## amorphous In2O3, In atom (with a share of the trapped electrons; neighbours O at 2.07, 2.12, 2.17 and 2.50 Å; nearest metal In at 2.89 Å; 1.9 Å from the defect) at an O vacancy holding one H (charge -1; as H on metal; the missing O was bonded to 3 In; nearest metals In at 1.4 Å, In at 1.9 Å, In at 2.3 Å, In at 3.1 Å and In at 3.8 Å)
HSE06 ΔSCF on r²SCAN geometries results
remark: not checked against measurements; a learned potential made the glass; metals trap two of the electrons, and in HSE06 such forms are almost never as stable as charge +1; without the cell's charged background, about 0.2 eV higher per unit of positive charge
In 3d core-level binding energy shift relative to the In average in the defect-free film: -0.40 eV

## a-InGaZnO₄, In atom (with a share of the trapped electrons; neighbours O at 2.14, 2.20, 2.30 and 2.36 Å; nearest metal In at 2.93 Å; 2.85 Å from the defect) at interstitial H (charge -1; as a hydroxyl; nearest metals Ga at 2.5 Å, In at 2.7 Å, In at 2.9 Å, In at 2.9 Å and Zn at 3.0 Å)
HSE06 ΔSCF on r²SCAN geometries results
remark: not checked against measurements; a learned potential made the glass; it may ionize in a larger cell; metals trap two of the electrons, and in HSE06 such forms are almost never as stable as charge +1; includes a lasting rearrangement of the glass; without the cell's charged background, about 0.2 eV higher per unit of positive charge
In 3d core-level binding energy shift relative to the In average in the defect-free film: -0.86 eV

## amorphous In-Ga-Zn oxide (In:Ga:Zn = 4:2:3), In atom (with a share of the trapped electrons; neighbours O at 2.10, 2.18, 2.21 and 2.22 Å; nearest metal Ga at 2.91 Å; 4.66 Å from the defect) at interstitial H (charge -1; as a hydroxyl; nearest metals Ga at 2.4 Å, Zn at 2.5 Å, Ga at 2.8 Å, Ga at 2.9 Å and In at 3.0 Å)
r²SCAN ΔSCF results
remark: not checked against measurements; a learned potential made the glass; it may ionize in a larger cell; metals trap two of the electrons, and in HSE06 such forms are almost never as stable as charge +1; includes a lasting rearrangement of the glass; without the cell's charged background, about 0.2 eV higher per unit of positive charge
In 3d core-level binding energy shift relative to the In average in the defect-free film: -0.61 eV

## amorphous In-Ga oxide (In:Ga = 2:1), In atom (neighbours O at 2.06, 2.18, 2.21, 2.34 and 2.52 Å; H at 1.76 Å; nearest metal Ga at 3.25 Å; 1.76 Å from the defect) at interstitial H (charge -1; as H on metal; nearest metals In at 1.8 Å, In at 2.2 Å, Ga at 2.3 Å, In at 2.6 Å and Ga at 3.5 Å)
LAK ΔSCF on r²SCAN geometries results
remark: not checked against measurements; a learned potential made the glass; usually not the lowest form at this charge; without the cell's charged background, about 0.2 eV higher per unit of positive charge
In 3d core-level binding energy shift relative to the In average in the defect-free film: -0.04 eV

## amorphous In-Ga-Zn-O (In:Ga:Zn = 3:1:2), In atom (neighbours O at 2.13, 2.18, 2.19 and 2.41 Å; H at 1.77 Å; nearest metal Zn at 3.23 Å; 1.77 Å from the defect) at an O vacancy holding one H (charge -1; as H on metal; the missing O was bonded to 2 In and 1 Ga; nearest metals In at 2.0 Å, In at 2.3 Å, Ga at 2.4 Å, Ga at 3.0 Å and Zn at 3.5 Å)
LAK ΔSCF on r²SCAN geometries results
remark: not checked against measurements; a learned potential made the glass; metals trap two of the electrons, and in HSE06 such forms are almost never as stable as charge +1; without the cell's charged background, about 0.2 eV higher per unit of positive charge
In 3d core-level binding energy shift relative to the In average in the defect-free film: 0.19 eV

## In-Ga-O in the amorphous phase (In:Ga at. ratio 1:2), In atom (neighbours O at 2.06, 2.06, 2.08 and 2.10 Å; nearest metal Ga at 3.09 Å; 3.54 Å from the defect) at an O vacancy (charge +2; the missing O was bonded to 4 In; nearest metals In at 2.0 Å, In at 2.2 Å, In at 2.5 Å, Ga at 3.2 Å and In at 3.5 Å)
LAK ΔSCF on r²SCAN geometries results
remark: not checked against measurements; a learned potential made the glass; includes a lasting rearrangement of the glass; without the cell's charged background, about 0.2 eV higher per unit of positive charge
In 3d core-level binding energy shift relative to the In average in the defect-free film: 0.47 eV

## amorphous HfO2 on amorphous In3GaZn2O8, In atom (bonded to 5 O at 2.08 to 2.20 Å; 2.2 Å from the defect's centre; 2.4 Å into the amorphous In3GaZn2O8 from the interface) at an O vacancy (charge 0; 1.6 Å into the amorphous In3GaZn2O8 from the interface) in a stack
HSE06 ΔSCF results
remark: atoms' shifts narrowly missed their lab check; one small model of the interface
In 3d core-level shift with respect to the mean binding energy in the interior of a-In₃GaZn₂O₈ without the defect: -0.40 eV

## amorphous In-Zn oxide (In:Zn = 2:1), metal with a share of the trapped electrons at an O vacancy (charge 0)
r²SCAN ΔSCF results
remark: not checked against measurements; a learned potential made the glass; some sites may ionize in a larger cell
In 3d ⟨ΔEb⟩ over 7 In sites (zero at the mean In binding energy of the film without defects): -0.31 eV
lowest In 3d binding energy shift among 7 In sites with respect to the In average in the defect-free film: -0.94 eV
XPS binding-energy shift of In 3d from the indium average in the defect-free film (highest value among 7 sites where the probed atom is In): 0.02 eV
In 3d binding energy shift scatter (1σ, 7 sites where the selected atom is In): 0.33 eV

## In-Ga-O in the amorphous phase (In:Ga at. ratio 3:1), In atom (with a share of the trapped electrons; neighbours O at 2.10, 2.24, 2.28, 2.31 and 2.35 Å; nearest metal Ga at 2.83 Å; 1.9 Å from the defect) at an O vacancy (charge 0; the missing O was bonded to 2 In and 2 Ga; nearest metals Ga at 1.8 Å, In at 1.9 Å, Ga at 2.2 Å, In at 2.7 Å and Ga at 3.3 Å)
LAK ΔSCF on r²SCAN geometries results
remark: not checked against measurements; a learned potential made the glass; it may ionize in a larger cell
In 3d core-level binding energy shift relative to the In average in the defect-free film: -0.44 eV

## amorphous In-Ga-Zn-O (In:Ga:Zn = 10:1:1), In atom (neighbours O at 2.02, 2.09, 2.10 and 2.11 Å; nearest metal Zn at 3.36 Å; 2.11 Å from the defect) at an O vacancy (charge +2; the missing O was bonded to 3 In; nearest metals In at 2.1 Å, In at 2.3 Å, In at 2.5 Å, In at 2.9 Å and In at 3.4 Å)
HSE06 ΔSCF on r²SCAN geometries results
remark: not checked against measurements; a learned potential made the glass; without the cell's charged background, about 0.2 eV higher per unit of positive charge
In 3d core-level binding energy shift relative to the In average in the defect-free film: 0.77 eV

## amorphous In-Ga-Zn oxide (In:Ga:Zn = 2:1:1), In atom (neighbours O at 2.10, 2.12, 2.12, 2.23, 2.42 and 2.52 Å; nearest metal Zn at 3.27 Å; 3.18 Å from the defect) at interstitial H (charge +1; as a hydroxyl; nearest metals Zn at 2.5 Å, In at 2.7 Å, In at 2.8 Å, In at 3.2 Å and In at 3.2 Å)
HSE06 ΔSCF on r²SCAN geometries results
remark: not checked against measurements; a learned potential made the glass; without the cell's charged background, about 0.2 eV higher per unit of positive charge
In 3d core-level binding energy shift relative to the In average in the defect-free film: -0.01 eV